DFT results

Calculations on an extra Br atom in amorphous TaN (mean over cells, without zero-point energy) with PBEsol on rescaled r²SCAN geometries (remark: not checked against measurements; a saddle's energy may be too low, if the glass itself settled; a site's energy may be too low, if the glass itself settled; a most stable site has a host atom moved to another place, and a lower one may have been missed; a cell of the glass isn't fully settled; the settled glass's own saddles weren't calculated, which makes the barrier unsure; for H in metallic glasses such barriers are mostly above the measured ones; a learned potential made the glass) yield an Ea for diffusion of 5.08 eV.

Calculations on an extra Cl atom in amorphous W2N (in one cell, at the highest saddle of the easiest endless path, with nearby atoms W 2.38, W 2.39, W 2.46, N 2.54, N 2.58, N 2.63, W 2.84, W 2.89, W 2.97 Å away, without zero-point energy) with PBEsol on rescaled r²SCAN geometries (remark: not checked against measurements; the glass itself settled at a site, which makes this unsure; a cell of the glass isn't fully settled; the settled glass's own saddles weren't calculated, which makes the barrier unsure; a most stable site has a host atom moved to another place, and a lower one may have been missed; an unconverged hop may be higher; for H in metallic glasses such barriers are mostly above the measured ones; a learned potential made the glass) yield an Ea for diffusion of 3.85 eV.

With PBEsol on rescaled r²SCAN geometries, we obtain for an extra O atom in amorphous W64B20N16 (mean over cells, without zero-point energy) (remark: not checked against measurements; a most stable site has a host atom moved to another place, and a lower one may have been missed; an unconverged hop may be higher; for H in metallic glasses such barriers are mostly above the measured ones; a learned potential made the glass) an Ea for diffusion of 2.31 eV.

Calculations on an added nitrogen atom in amorphous W64B20N16 (in one cell, at the highest saddle of the easiest endless path, with nearby atoms W 1.98, W 2.00, W 2.12 Å away, without zero-point energy) with RPBE on rescaled r²SCAN geometries (remark: not checked against measurements; a cell of the glass isn't fully settled; the settled glass's own saddles weren't calculated, which makes the barrier unsure; a most stable site has a host atom moved to another place, and a lower one may have been missed; exchange with the host's own atoms wasn't searched, and may be easier; for H in metallic glasses such barriers are mostly above the measured ones; a learned potential made the glass) yield an Ea for diffusion of 2.11 eV.

With r2SCAN meta-GGA, we obtain for an added fluorine atom in amorphous Ir45Ta55 (in one cell, at the highest saddle of the easiest endless path, with nearby atoms Ta 2.03, Ta 2.12, Ta 2.15, Ta 2.40 Å away, without zero-point energy) (remark: not checked against measurements; a site's energy may be too low, if the glass itself settled; a most stable site has a host atom moved to another place, and a lower one may have been missed; for H in metallic glasses such barriers are mostly above the measured ones; a learned potential made the glass) an Ea for diffusion of 2.27 eV.

Calculations on an added sulfur atom in amorphous WSi2 (in one cell, at the highest saddle of the easiest endless path, with nearby atoms Si 2.11, Si 2.13, W 2.31 Å away, without zero-point energy) with RPBE on rescaled r²SCAN geometries (remark: not checked against measurements; a most stable site has a host atom moved to another place, and a lower one may have been missed; for H in metallic glasses such barriers are mostly above the measured ones; a learned potential made the glass) yield an Ea for diffusion of 3.13 eV.